First-principles data

Q: What does r²SCAN+rVV10 + harmonic transition-state theory on rescaled r²SCAN geometries and vibrations give for diffusion of interstitial argon in TiSi2 in No. 70 (at rest Ar takes a site of Si and pushes that atom out, with a the shortest axis and c the longest, in the fastest direction, along [001], under 1 bar of Ar, as if the solution stayed dilute and no compound formed) (remark: not checked against measurements; the small cell strains the interstitial, raising its energy; the small cell strains the saddle, raising its energy; one saddle of the network is mostly a move of host atoms, with an assumed prefactor; an unconverged hop may be higher; a lower path may have been missed)?
A: The log₁₀ of the permeability Φ (atoms m⁻¹ s⁻¹) at 100 °C is -112.3, the log₁₀ of the permeability Φ (atoms m⁻¹ s⁻¹) at 400 °C is -55.7 and the log₁₀ of the permeability Φ (atoms m⁻¹ s⁻¹) at 800 °C is -29.4.